Calculated properties

Crystal	Space group	Functional	Density of states within about 0.2 eV of the Fermi energy [states/eV per atom]
Ca2HfSc3Ir4	C222	vdW-DF-cx	0.439